Calculated properties

Compound	Symmetry	System	Theory	Remark	Result	measured
MgRh6P4 (magnesium rhodium phosphide)	P-6m2, hexagonal	As-on-P substitution (9-fold site), 1 out of 12	DFT (PBEsol)	-	density of states within about 0.4 eV of the Fermi level 0.444 states/eV per atom	-
Be2AlGa3O8	Pm	-	MACE-MPA-0 (machine-learned potential)	-	volume 11 Å³/atom	-
α-manganese sulfide	Fm-3m, cubic	As-on-S substitution, 1 out of 16	DFT (PBE)	not the ground state	substitution energy 0.9 eV	-
In2CdMg2SiO8	Cm, monoclinic	-	rSCAN	doubtful: it includes the strain energy of another functional's geometry	energy of mixing from Cd3In2SiO8 and Mg3In2SiO8 in the Cm structure 7.877 meV/atom	-
wurtzite gallium phosphide(10-10)	-	13.4 Å thick film	revPBE+D3	-	ionization energy 5.1 eV	GaP (F-43m): ionisation energy = 5.86 eV
NbTeSe	-	two-dimensional crystal	DFT (PBE)	doubtful	work function 4.9 eV	-
GaIn2Sb2As	Cm, monoclinic	Al-on-Ga substitution, 1 out of 6	PET-MAD-S 1.6 (machine-learned potential)	-	substitution energy -0.1 eV	-
Mo-Re compound Mo4Re	C2/m, monoclinic	-	MACE-MPA-0 (machine-learned potential)	-	bulk modulus 309 GPa	-
Sb4Se3Te3	P-1	neutral Sb interstitial, 30-atom cell, from the pure elements	PBE+D3(BJ)	-	defect formation energy 1.6 eV	-
TiTaGe2Si2	C2	In substituting for Si (10-fold site), 8.33% In	SCAN	-	density of states within about 0.4 eV of the Fermi level 0.297 states/eV per atom	-
TaRu3	Pm-3m	neutral Ta-on-Ru antisite, 32-atom cell	DFT (PBE)	-	mean outward shift of the defect site's first shell of neighbours 0.048 Å; largest shift of a host atom 0.147 Å	-
Rh-Cu-Pd compound Rh3Cu2Pd	P-62m, hexagonal	-	DFT-LDA	-	net moment 0.0 μB/atom	-